DFT results

| Crystal | Symmetry | Functional | Result |
|---|---|---|---|
| BaLaAu10 | Pmmm | r²SCAN | Drude plasma frequency 4.72 eV; RMS Fermi velocity 6.03 ×10⁵ m/s; electrical resistivity times electron MFP 15.2 ×10⁻¹⁶ Ω m²; ħω_p,min 3.42 eV; largest intraband plasma frequency 6.55 eV; ρ × λ (best axis) 9.17 ×10⁻¹⁶ Ω m² |
| Sr3TeS2 | P-3m1 | r2SCAN+rVV10 | conduction-band effective mass parallel to the ab plane 0.40 m_0; electron effective mass along [001] 0.42 m_0 |